Relaxed structures from a DFT study of Sb on Al's site at the Al core of the 30° Shockley partial in AlSb (F-43m)

They can include metastable forms and reference structures, such as a clean host or a free molecule. Learned potentials proposed many of the starting structures, and made any amorphous part.

The defect in the perfect supercell (Al287Sb289), relaxed in r2SCAN:
576
Lattice="22.7057 -21.4071 0 22.7057 21.4071 0 0 0 17.4789" pbc="T T T"
Sb 22.705 -18.735 0.004
Al 25.228 -17.842 0.004
Sb 17.659 -15.165 0.003
Sb 25.228 -15.166 0.003
Al 20.182 -14.274 0.003
Al 27.751 -14.274 0.004
Sb 12.614 -11.596 0.003
Sb 20.181 -11.598 0.003
Sb 27.751 -11.598 0.002
Al 15.136 -10.704 0.003
Al 22.704 -10.706 0.003
Al 30.276 -10.71 0.009
Sb 15.136 -8.029 0.003
Sb 22.699 -8.031 0.003
Sb 30.265 -8.031 0.003
Al 10.091 -7.136 0.003
Al 17.658 -7.137 0.003
Al 25.22 -7.137 0.004
Sb 10.091 -4.461 0.003
Sb 17.659 -4.462 0.003
Sb 25.225 -4.462 0.003
Sb 40.383 -4.51 0.029
Sb 32.779 -4.449 0.004
Al 5.046 -3.568 0.004
Al 12.614 -3.569 0.003
Al 20.181 -3.57 0.002
Al 27.747 -3.568 0.004
Sb 5.047 -0.893 0.004
Sb 12.614 -0.894 0.003
Sb 20.182 -0.895 0.003
Sb 27.749 -0.892 0.002
Sb 35.318 -0.885 0.003
Sb 42.887 -0.901 0.004
Al 7.569 -0.001 0.004
Al 15.137 -0.003 0.003
Al 22.704 -0.001 0.003
Al 30.271 0.002 0.004
Al 37.847 -0.002 0.009
Sb 7.571 2.675 0.004
Sb 15.138 2.672 0.004
Sb 22.705 2.674 0.004
Sb 30.272 2.677 0.003
Sb 37.842 2.674 0.002
Al 10.093 3.569 0.004
Al 17.662 3.563 0.006
Al 25.227 3.567 0.003
Al 32.793 3.574 0.004
Al 40.366 3.566 0.004
Sb 10.098 6.246 0.004
Sb 17.664 6.235 0.01
Sb 25.228 6.242 0.004
Sb 32.795 6.248 0.003
Al 12.625 7.137 0.012
Al 20.183 7.137 0.006
Al 27.75 7.135 0.003
Al 35.319 7.136 0.003
Sb 12.666 9.809 0.029
Sb 20.18 9.812 0.009
Sb 27.751 9.811 0.004
Al 22.703 10.701 0.006
Al 30.273 10.704 0.003
Al 15.163 10.836 0.042
Sb 22.713 13.376 0.011
Sb 30.274 13.379 0.003
Al 17.541 14.201 0.042
Al 25.232 14.27 0.006
Sb 25.231 16.946 0.005
Al 20.183 17.826 0.013
Al 22.704 21.402 0.004
Al 32.779 -7.115 0.094
Al 35.292 -3.561 0.094
Al 36.676 -7.205 2.079
Al 21.444 -17.842 2.188
Sb 21.443 -15.166 2.188
Sb 29.014 -15.165 2.188
Al 16.398 -14.273 2.188
Al 23.966 -14.274 2.188
Sb 16.397 -11.597 2.188
Sb 23.966 -11.598 2.187
Sb 31.539 -11.599 2.19
Al 11.352 -10.704 2.188
Al 18.92 -10.706 2.188
Al 26.488 -10.707 2.188
Sb 11.351 -8.028 2.188
Sb 18.918 -8.03 2.188
Sb 26.482 -8.031 2.187
Sb 34.108 -8.028 2.21
Al 13.874 -7.137 2.187
Al 21.44 -7.138 2.187
Al 29.002 -7.138 2.19
Sb 6.308 -4.46 2.188
Sb 13.875 -4.461 2.188
Sb 21.442 -4.462 2.187
Sb 29.007 -4.461 2.188
Sb 36.596 -4.509 2.21
Al 8.83 -3.569 2.188
Al 16.397 -3.57 2.187
Al 23.964 -3.569 2.188
Al 31.528 -3.564 2.201
Al 39.102 -3.573 2.182
Sb 1.262 -0.894 2.188
Sb 8.83 -0.893 2.188
Sb 16.398 -0.895 2.188
Sb 23.965 -0.893 2.187
Sb 31.533 -0.889 2.188
Sb 39.106 -0.897 2.19
Al 3.784 -0.002 2.188
Al 11.353 -0.001 2.188
Al 18.921 -0.004 2.188
Al 26.487 0 2.187
Al 34.054 0.008 2.19
Al 41.628 -0.003 2.188
Sb 3.785 2.674 2.188
Sb 11.354 2.674 2.188
Sb 18.923 2.67 2.19
Sb 26.488 2.675 2.188
Sb 34.056 2.682 2.188
Sb 41.627 2.673 2.188
Al 6.308 3.566 2.188
Al 13.878 3.563 2.191
Al 21.444 3.567 2.188
Al 29.01 3.568 2.188
Al 36.581 3.568 2.188
Sb 13.882 6.237 2.194
Sb 21.445 6.241 2.19
Sb 29.012 6.244 2.188
Sb 36.581 6.243 2.187
Al 8.832 7.133 2.188
Al 16.402 7.14 2.191
Al 23.967 7.135 2.189
Al 31.533 7.138 2.188
Sb 16.402 9.809 2.188
Sb 23.968 9.81 2.19
Sb 31.534 9.813 2.188
Al 11.355 10.704 2.182
Al 18.921 10.702 2.201
Al 26.489 10.703 2.189
Sb 18.923 13.374 2.189
Sb 26.494 13.378 2.19
Al 21.44 14.264 2.191
Al 29.014 14.272 2.188
Sb 21.451 16.942 2.194
Al 23.97 17.837 2.191
Sb 15.144 13.372 4.338
Sb 22.706 -18.734 4.373
Al 25.228 -17.841 4.373
Sb 17.659 -15.166 4.372
Sb 25.228 -15.165 4.372
Al 20.182 -14.274 4.372
Al 27.751 -14.274 4.372
Sb 12.613 -11.596 4.372
Sb 20.181 -11.598 4.372
Sb 27.751 -11.597 4.372
Al 15.136 -10.705 4.372
Al 22.704 -10.706 4.372
Al 30.274 -10.705 4.372
Sb 15.133 -8.029 4.372
Sb 22.701 -8.03 4.372
Sb 30.278 -8.029 4.365
Al 10.092 -7.136 4.373
Al 17.655 -7.138 4.371
Al 25.223 -7.137 4.372
Al 32.806 -7.141 4.369
Sb 10.092 -4.46 4.373
Sb 17.658 -4.462 4.372
Sb 25.225 -4.461 4.372
Sb 32.8 -4.464 4.375
Sb 40.366 -4.469 4.369
Al 5.048 -3.569 4.374
Al 12.614 -3.569 4.372
Al 20.18 -3.57 4.372
Al 27.747 -3.568 4.373
Al 35.326 -3.577 4.369
Sb 5.046 -0.893 4.373
Sb 12.614 -0.894 4.373
Sb 20.182 -0.895 4.373
Sb 27.749 -0.892 4.372
Sb 35.32 -0.898 4.365
Sb 42.889 -0.896 4.373
Al 0 -0.003 4.373
Al 7.569 -0.001 4.373
Al 15.138 -0.004 4.373
Al 22.703 -0.001 4.372
Al 30.271 0.001 4.373
Al 37.842 -0.002 4.372
Sb 7.57 2.675 4.373
Sb 15.139 2.671 4.375
Sb 22.705 2.674 4.373
Sb 30.272 2.677 4.373
Sb 37.842 2.674 4.372
Al 10.093 3.567 4.373
Al 17.662 3.563 4.374
Al 25.226 3.568 4.372
Al 32.794 3.571 4.372
Al 40.365 3.566 4.372
Sb 10.094 6.242 4.373
Sb 17.663 6.237 4.373
Sb 25.228 6.243 4.374
Sb 32.795 6.246 4.372
Al 12.617 7.136 4.373
Al 20.185 7.132 4.377
Al 27.75 7.136 4.373
Al 35.319 7.136 4.372
Sb 12.621 9.811 4.369
Sb 20.19 9.805 4.379
Sb 27.751 9.811 4.374
Al 15.15 10.7 4.373
Al 22.709 10.701 4.377
Al 30.272 10.706 4.372
Sb 22.711 13.376 4.373
Sb 30.275 13.381 4.373
Al 17.666 14.257 4.373
Al 25.232 14.269 4.374
Sb 25.232 16.945 4.375
Al 20.181 17.834 4.373
Al 29.012 -7.137 6.547
Al 36.583 -7.139 6.5
Al 34.057 -0.001 6.548
Al 21.444 -17.842 6.557
Sb 21.444 -15.166 6.557
Sb 29.013 -15.165 6.557
Al 16.397 -14.273 6.557
Al 23.966 -14.274 6.557
Sb 16.397 -11.598 6.557
Sb 23.965 -11.598 6.556
Sb 31.537 -11.597 6.556
Al 11.352 -10.703 6.557
Al 18.919 -10.706 6.557
Al 26.488 -10.705 6.555
Sb 11.352 -8.028 6.558
Sb 18.915 -8.03 6.555
Sb 26.488 -8.029 6.553
Sb 34.06 -8.03 6.556
Al 13.874 -7.137 6.558
Al 21.435 -7.138 6.553
Sb 6.309 -4.46 6.558
Sb 13.875 -4.461 6.557
Sb 21.441 -4.462 6.557
Sb 29.012 -4.461 6.555
Sb 36.582 -4.463 6.556
Al 8.831 -3.569 6.558
Al 16.398 -3.57 6.558
Al 23.962 -3.568 6.556
Al 31.536 -3.57 6.558
Al 39.107 -3.573 6.551
Sb 1.262 -0.894 6.558
Sb 8.83 -0.893 6.558
Sb 16.399 -0.896 6.558
Sb 23.964 -0.893 6.556
Sb 31.535 -0.894 6.556
Sb 39.104 -0.896 6.556
Al 3.785 -0.002 6.558
Al 11.353 -0.002 6.558
Al 18.922 -0.004 6.558
Al 26.485 0.001 6.555
Al 41.627 -0.003 6.556
Sb 3.785 2.674 6.557
Sb 11.354 2.674 6.558
Sb 18.923 2.671 6.559
Sb 26.488 2.676 6.557
Sb 34.057 2.676 6.554
Sb 41.627 2.673 6.557
Al 6.308 3.566 6.557
Al 13.877 3.565 6.558
Al 21.445 3.565 6.56
Al 29.009 3.57 6.556
Al 36.58 3.568 6.556
Sb 13.878 6.24 6.558
Sb 21.447 6.24 6.561
Sb 29.011 6.245 6.557
Sb 36.58 6.243 6.557
Al 8.831 7.134 6.556
Al 16.404 7.127 6.557
Al 23.968 7.134 6.56
Al 31.532 7.143 6.554
Sb 16.405 9.799 6.559
Sb 23.97 9.809 6.561
Sb 31.534 9.816 6.556
Al 11.356 10.7 6.551
Al 18.926 10.699 6.561
Al 26.491 10.702 6.56
Sb 18.933 13.375 6.56
Sb 26.493 13.378 6.559
Al 21.453 14.268 6.557
Al 29.015 14.271 6.559
Sb 21.447 16.944 6.558
Al 23.969 17.837 6.558
Sb 22.706 -18.733 8.742
Al 25.228 -17.842 8.742
Sb 17.659 -15.165 8.742
Sb 25.228 -15.166 8.742
Al 20.182 -14.274 8.742
Al 27.751 -14.274 8.741
Sb 12.614 -11.595 8.742
Sb 20.18 -11.598 8.741
Sb 27.749 -11.598 8.74
Al 15.136 -10.704 8.742
Al 22.703 -10.707 8.741
Al 30.271 -10.706 8.738
Sb 15.135 -8.028 8.742
Sb 22.693 -8.031 8.736
Sb 30.268 -8.029 8.734
Al 10.091 -7.136 8.743
Al 17.658 -7.137 8.742
Al 25.211 -7.137 8.729
Al 32.794 -7.14 8.737
Sb 10.092 -4.461 8.743
Sb 17.659 -4.462 8.742
Sb 25.224 -4.461 8.739
Sb 32.798 -4.462 8.745
Sb 40.37 -4.463 8.737
Al 5.047 -3.569 8.743
Al 12.614 -3.569 8.743
Al 20.181 -3.57 8.742
Al 27.746 -3.566 8.736
Al 35.321 -3.566 8.737
Sb 5.046 -0.893 8.742
Sb 12.614 -0.894 8.742
Sb 20.182 -0.895 8.743
Sb 27.747 -0.891 8.738
Sb 35.317 -0.889 8.734
Sb 42.889 -0.894 8.742
Al 0.001 -0.002 8.742
Al 7.569 -0.002 8.742
Al 15.137 -0.003 8.743
Al 22.704 -0.002 8.743
Al 30.268 0.002 8.736
Al 37.842 0.001 8.738
Sb 7.569 2.674 8.742
Sb 15.138 2.672 8.742
Sb 22.706 2.673 8.744
Sb 30.272 2.678 8.74
Sb 37.842 2.676 8.74
Al 10.092 3.565 8.742
Al 17.662 3.561 8.744
Al 25.228 3.567 8.743
Al 32.79 3.582 8.729
Al 40.365 3.566 8.741
Sb 10.092 6.241 8.741
Sb 17.664 6.235 8.742
Sb 25.229 6.242 8.745
Sb 32.794 6.255 8.737
Al 12.616 7.13 8.742
Al 20.186 7.132 8.746
Al 27.751 7.136 8.743
Al 35.319 7.137 8.741
Sb 12.617 9.806 8.737
Sb 20.185 9.808 8.747
Sb 27.753 9.811 8.744
Al 15.141 10.695 8.736
Al 22.708 10.7 8.746
Al 30.274 10.704 8.743
Sb 15.15 13.368 8.661
Sb 22.713 13.376 8.743
Sb 30.274 13.38 8.744
Al 17.668 14.268 8.736
Al 25.234 14.27 8.744
Sb 25.231 16.946 8.743
Al 20.187 17.837 8.742
Al 36.603 -7.153 10.835
Al 21.445 -17.841 10.927
Sb 21.443 -15.166 10.927
Sb 29.012 -15.167 10.927
Al 16.399 -14.271 10.926
Al 23.965 -14.275 10.926
Sb 16.398 -11.595 10.927
Sb 23.963 -11.6 10.926
Sb 31.53 -11.601 10.925
Al 11.352 -10.704 10.927
Al 18.921 -10.705 10.927
Al 26.486 -10.708 10.924
Sb 11.352 -8.028 10.928
Sb 18.919 -8.03 10.927
Sb 26.459 -8.032 10.913
Sb 34.057 -8.036 10.924
Al 13.875 -7.137 10.927
Al 21.441 -7.138 10.926
Al 28.97 -7.134 10.895
Sb 6.308 -4.461 10.928
Sb 13.875 -4.461 10.928
Sb 21.442 -4.462 10.927
Sb 29.005 -4.459 10.921
Sb 36.587 -4.458 10.924
Al 8.83 -3.569 10.928
Al 16.398 -3.57 10.927
Al 23.964 -3.57 10.925
Al 31.528 -3.564 10.923
Al 39.105 -3.562 10.913
Sb 1.262 -0.894 10.927
Sb 8.83 -0.894 10.927
Sb 16.398 -0.894 10.928
Sb 23.966 -0.894 10.927
Sb 31.53 -0.888 10.921
Sb 39.105 -0.888 10.925
Al 3.785 -0.002 10.927
Al 11.353 -0.002 10.927
Al 18.921 -0.002 10.928
Al 26.488 -0.001 10.926
Al 34.041 0.037 10.895
Al 41.63 0 10.926
Sb 3.784 2.674 10.927
Sb 11.353 2.673 10.927
Sb 18.922 2.673 10.931
Sb 26.489 2.675 10.927
Sb 34.05 2.704 10.914
Sb 41.627 2.675 10.927
Al 6.307 3.564 10.927
Al 13.877 3.562 10.928
Al 21.444 3.565 10.929
Al 29.011 3.569 10.926
Al 36.582 3.571 10.925
Sb 13.878 6.237 10.927
Sb 21.445 6.241 10.931
Sb 29.012 6.244 10.928
Sb 36.582 6.246 10.926
Al 8.829 7.13 10.926
Al 16.404 7.124 10.927
Al 23.968 7.134 10.93
Al 31.534 7.138 10.927
Sb 16.403 9.803 10.926
Sb 23.969 9.809 10.931
Sb 31.535 9.813 10.928
Al 11.346 10.697 10.913
Al 18.928 10.697 10.936
Al 26.491 10.702 10.929
Sb 18.929 13.375 10.927
Sb 26.491 13.378 10.931
Al 21.455 14.268 10.927
Al 29.013 14.271 10.929
Sb 21.449 16.945 10.927
Al 23.971 17.837 10.928
Sb 15.275 13.279 12.944
Sb 22.705 -18.733 13.112
Al 25.228 -17.843 13.112
Sb 17.661 -15.161 13.112
Sb 25.225 -15.168 13.112
Al 20.184 -14.272 13.112
Al 27.748 -14.279 13.111
Sb 12.614 -11.596 13.112
Sb 20.182 -11.597 13.112
Sb 27.745 -11.604 13.111
Al 15.136 -10.704 13.112
Al 22.704 -10.706 13.111
Al 30.265 -10.711 13.107
Sb 15.136 -8.029 13.112
Sb 22.701 -8.03 13.112
Sb 30.198 -8.037 13.079
Al 32.709 -7.152 13.084
Al 10.091 -7.136 13.113
Al 17.658 -7.137 13.112
Al 25.222 -7.137 13.111
Sb 10.091 -4.461 13.113
Sb 17.659 -4.462 13.112
Sb 25.225 -4.462 13.111
Sb 32.79 -4.457 13.113
Sb 40.377 -4.45 13.099
Al 5.046 -3.57 13.113
Al 12.614 -3.569 13.112
Al 20.182 -3.57 13.112
Al 27.746 -3.568 13.108
Al 35.304 -3.481 13.084
Sb 5.045 -0.894 13.113
Sb 12.614 -0.893 13.113
Sb 20.183 -0.895 13.113
Sb 27.75 -0.893 13.111
Sb 42.891 -0.891 13.113
Sb 35.301 -0.819 13.079
Al 0.003 -0.001 13.113
Al 7.568 -0.003 13.112
Al 15.137 -0.002 13.113
Al 22.705 -0.002 13.112
Al 30.271 0.003 13.108
Al 37.845 0.008 13.107
Sb 7.568 2.673 13.112
Sb 15.138 2.673 13.114
Sb 22.706 2.674 13.114
Sb 30.273 2.678 13.111
Sb 37.846 2.682 13.111
Al 10.091 3.562 13.113
Al 17.66 3.568 13.115
Al 25.228 3.567 13.112
Al 32.794 3.572 13.111
Al 40.369 3.571 13.111
Sb 10.09 6.238 13.112
Sb 17.659 6.244 13.119
Sb 25.229 6.242 13.114
Sb 32.796 6.247 13.112
Al 12.617 7.117 13.115
Al 20.183 7.132 13.115
Al 27.751 7.135 13.113
Al 35.319 7.136 13.112
Sb 12.607 9.795 13.099
Sb 20.186 9.807 13.12
Sb 27.752 9.811 13.114
Al 15.147 10.609 13.148
Al 22.707 10.702 13.116
Al 30.273 10.704 13.113
Sb 22.703 13.378 13.119
Sb 30.275 13.379 13.113
Al 17.75 14.291 13.149
Al 25.227 14.269 13.115
Sb 25.229 16.945 13.114
Al 20.199 17.84 13.115
Sb 35.856 -6.625 14.039
Al 21.447 -17.84 15.298
Sb 21.444 -15.164 15.297
Sb 29.009 -15.169 15.297
Al 16.398 -14.272 15.297
Al 23.967 -14.274 15.297
Sb 16.398 -11.597 15.297
Sb 23.965 -11.598 15.297
Sb 31.53 -11.603 15.297
Al 11.352 -10.704 15.297
Al 18.92 -10.705 15.297
Al 26.488 -10.707 15.297
Sb 33.843 -8.128 15.332
Sb 11.352 -8.028 15.297
Sb 18.918 -8.03 15.297
Sb 26.48 -8.03 15.299
Al 13.875 -7.137 15.297
Al 21.44 -7.138 15.296
Al 29 -7.137 15.294
Sb 6.308 -4.461 15.298
Sb 13.875 -4.461 15.297
Sb 21.442 -4.462 15.296
Sb 29.005 -4.461 15.296
Sb 36.602 -4.226 15.331
Al 8.83 -3.569 15.297
Al 16.398 -3.57 15.297
Al 23.965 -3.569 15.296
Al 31.522 -3.56 15.289
Al 39.199 -3.563 15.321
Sb 1.261 -0.895 15.298
Sb 8.83 -0.893 15.297
Sb 16.398 -0.895 15.297
Sb 23.966 -0.894 15.297
Sb 31.532 -0.887 15.296
Sb 39.107 -0.887 15.297
Al 3.784 -0.003 15.298
Al 11.353 -0.002 15.297
Al 18.921 -0.002 15.297
Al 26.488 -0.001 15.296
Al 34.053 0.01 15.294
Al 41.634 0.004 15.299
Sb 3.783 2.673 15.297
Sb 11.354 2.674 15.298
Sb 18.922 2.673 15.298
Sb 26.489 2.675 15.297
Sb 34.056 2.684 15.299
Sb 41.629 2.679 15.297
Al 6.306 3.562 15.298
Al 13.877 3.565 15.299
Al 21.444 3.567 15.298
Al 29.011 3.568 15.297
Al 36.581 3.569 15.297
Sb 13.88 6.24 15.303
Sb 21.444 6.242 15.301
Sb 29.012 6.244 15.297
Sb 36.581 6.244 15.297
Al 8.826 7.125 15.299
Al 16.403 7.136 15.31
Al 23.966 7.135 15.298
Al 31.534 7.138 15.297
Sb 23.967 9.81 15.301
Sb 31.535 9.813 15.297
Al 11.378 10.609 15.321
Al 18.919 10.703 15.299
Al 26.489 10.702 15.299
Sb 26.491 13.378 15.299
Al 21.444 14.264 15.31
Al 29.013 14.271 15.297
Sb 21.447 16.942 15.304
Al 23.968 17.836 15.299
Sb 16.399 9.807 15.354
Sb 18.923 13.378 15.355
Sb 15.019 13.461 17.249
